{"compound": "antipolar orthorhombic (Pbca) Hf0.5Zr0.5O2", "system": "clamped to the polar phase's (001) plane at -3% biaxial strain, in its own lowest orientation, one quasi-random Hf16Zr16O64 cell", "method": "DFT (r2SCAN)", "remark": "not checked against measurements", "relative energy with respect to the ferroelectric Pca2_1 film [meV per formula unit]": -87.9}
{"compound": "face-centred cubic Ir(111) contact with a 3-atomic-layer rocksalt-structure TiN(111) interlayer, N-terminated", "system": "films in order from the bottom, supercell of 16/13/16 surface cells, strained ≤ 0.5% to match, close-packed rows of each film at 14° then 14° to those of the film below, no misorientation between the two leads", "method": "DFT (r2SCAN)", "remark": "an idealized interface", "interlayer separation, TiN to upper iridium [Å]": 1.75, "shortest N-Ir distance across the top TiN/Ir interface [Å]": 1.97, "shortest Ti-Ir distance across the top TiN/Ir interface [Å]": 2.79}
{"compound": "zinc-blende InP", "space_group": "F4̄3m", "system": "P self-interstitial (Pᵢ), charge state +1", "method": "DFT (r2SCAN)", "Bader effective charge of an individual In atom at a distance of 1.2 Å from the defect center [e]": 0.75, "Bader effective charge of an individual P atom at a distance of 1.3 Å from the defect center [e]": -0.28, "P Bader charge averaged over 2 atoms located 2.6 Å from the center of the defect [e]": -0.61, "Bader effective charge of an individual P atom at a distance of 2.9 Å from the defect center [e]": -0.79, "Bader effective charge of an individual P atom at a distance of 3.2 Å from the defect center [e]": -0.79, "Bader effective charge of an individual In atom at a distance of 3.8 Å from the defect center [e]": 0.86}
{"compound": "perovskite SrHfO3 with 1 Al for Hf and 1 Nb for Hf in 8 formula units", "system": "lowest arrangement found, stress-free, space group P-1, pseudocubic axes a ≤ b ≤ c, single domain at 0 K and fixed strain", "method": "DFT (LDA)", "remark": "the same calculation in r2SCAN+rVV10 missed its lab check", "lowest principal static k-value": 28.9, "middle principal value of the diagonalised static permittivity tensor": 29.4, "static dielectric constant κ along the highest-permittivity principal axis": 58.5}
{"compound": "diamond cubic Si", "system": "substitutional C neighboring a vacancy (C(Si)–Va(Si)), net magnetization 0 μB (q = 0), 1 μB (q = -1)", "method": "HISS", "remark": "the spin is unsure; may be a broken-symmetry spin state; such barriers missed their lab check, and real ones can be far lower", "Marcus barrier height for electron trapping at the defect with charge 0 [eV]": 0.26, "Marcus activation energy for hole capture by the defect in charge state -1 [eV]": 0.75}
{"compound": "bare (001) surface of C54-TiSi₂", "system": "Cl atom (bonded to Si, and to Ti of the surface; Cl-Si 2.45 Å, Cl-surface Ti 2.42 Å; one of 2 alike) of intact adsorbed Si2Cl6, coverage 0.64 × 10¹⁴ cm⁻²", "method": "PBEsol ΔSCF on r2SCAN+rVV10 geometries", "remark": "not checked against measurements; the thin slab distorts; the surface is metastable, as it has a lower form; partly dissociated, with a bond stretched by over 18%; at best metastable, as a reacted form is lower; a bond of the surface opens", "ΔEB(Cl 2p3/2) relative to Si-bonded Cl in Si₂Cl₆ gas with the surface's pre-adsorption work function added [eV]": -3.65}
{"compound": "amorphous hydrogenated silicon carbide (a-SiC:H) containing 42 at.% hydrogen (Si₄₀C₄₄H₆₀ model)", "system": "reaction Si-H + H2 → Si-H + H2 of one molecule with one Si-H bond, attack at a single representative 1.48 Å bond, on a four-coordinate Si with H at 1.48 Å and C at 1.85, 1.87 and 1.89 Å, departing H bound to 1 Si", "method": "r2SCAN+rVV10", "remark": "the glass is a bond-switching model", "ZPE(pre-reaction complex) − ZPE(free molecule) − ZPE(empty glass) [eV]": 0.06}
{"compound": "gas-phase dissociative electron attachment e⁻ + SiMe3(nBu) → SiMe2(nBu) + CH3⁻", "method": "B2GP-PLYP-D3(BJ)//ωB97X-D3(BJ)", "remark": "not checked against measurements", "thermodynamic threshold (T = 0 K) [eV]": 3.91}
{"compound": "amorphous In-Ga-Zn oxide (In:Ga:Zn = 2:2:1)", "system": "O atom (bonded to 2 In and 1 Ga at 1.82 to 2.13 Å), defect-free, quenched sample 1", "method": "LAK on r2SCAN geometries", "remark": "such values missed their lab check; a learned potential made the glass", "¹⁷O quadrupole coupling constant (C_Q) [MHz]": 4.64}
{"compound": "interstitial O in a stack of amorphous HfO2 between TiN(001) electrodes with 5.2 more O per nm²", "system": "1.5 Å from the electrode's outer plane at interface 1, 8.6×10¹³ per cm²", "method": "LAK", "remark": "one site in one model; includes another atom's leaving its site", "ΔN_Bader of the electrode due to the defect (positive for electrons gained)": -1.54, "Bader partial charge of O [e]": -1.17}
{"compound": "amorphous indium gallium zinc oxide with an atomic ratio of In:Ga:Zn = 4:1:1", "system": "O atom (bonded to 2 In, 1 Ga and 1 Zn at 2.00 to 2.28 Å), defect-free, melt-quenched sample 4", "method": "DFT (r2SCAN)", "remark": "such values missed their lab check; a learned potential made the glass; the sign means little, as η is near 1", "¹⁷O quadrupole coupling constant (C_Q) [MHz]": -4.26, "asymmetry ηQ of the quadrupole coupling tensor": 0.90}
{"compound": "2H-WSe₂", "system": "Al interstitial (Alᵢ)", "method": "DD-RSH-CAM", "remark": "a lower state may be missing; a further charge may be stable; a charge may not be stable; this method missed its lab check", "highest stable charge state [e]": 3}
{"compound": "baddeleyite-type HfO₂", "system": "F atom occupying an O lattice site neighboring the H interstitial (F(O)–Hᵢ), charge +1, spin 1/2, on the O site with 3 Hf at a mean 2.08 Å, about C1 symmetry, nucleus: Hf with 7 O at 2.06 to 2.25 Å, 3.2 Å from the atom with the most spin", "method": "r2SCAN on HSE06 geometries", "remark": "this charge is never the stable one", "site spin magnetisation (Voronoi-cell integration) [electrons]": 0.149}
{"compound": "charge-compensated Al/Si co-doped polar orthorhombic HfO₂ (Pca2_1) with Al on 6.25% and Si on 3.12% of cation sites and vacancies on 1.56% of O sites", "system": "σ = 0, one Hf₂₉Al₂SiO₆₃ SQS supercell, coherent polarization reversal with polar/spacer layer exchange", "method": "DFT (PBEsol)", "remark": "not checked against measurements", "relative energy of the reversed state (initial state = 0, dopants not redistributed) [meV per formula unit]": 20.0, "ferroelectric polarization Ps along c, half of the total reversal 2P_s [μC/cm²]": 38.0}
{"compound": "one Xe atom on free-standing monolayer h-BN with a triangular nine-atom hole (six B and three N) whose 9 rim atoms each carry one H", "system": "at the saddle point for passage through the sheet", "method": "r2SCAN+rVV10", "perpendicular distance to the sheet mid-plane [Å]": 0.02, "in-plane offset d∥ relative to the defect center [Å]": 0.44, "Bader charge on Xe [e]": 0.04, "shortest distance between the guest Xe and the H atoms of the sheet [Å]": 2.43, "aperture widening (avg. in-plane shift of nearest atoms away from guest) [Å]": 0.15, "largest shift in position of a sheet atom [Å]": 0.58}
{"compound": "hydroxylated (101) face of α-cristobalite SiO₂ with 4.9 OH nm⁻² present as single silanols", "system": "band of the torsion of OH bonded to Si (2 modes per cell) at the reacting site after the step O-SiH2I* + H2O → O-SiH2(OH)* + HI (earlier: SiH2I2 binds at O-H and loses I as HI), supercell cross-section 1.6 nm²", "method": "rev-vdW-DF2", "remark": "such values missed their lab check in r2SCAN+rVV10; the product may have lower forms; less sure, as it couples to atoms that were held", "intensity-weighted harmonic frequency ΣI_iω_i/ΣI_i [cm-1]": 614}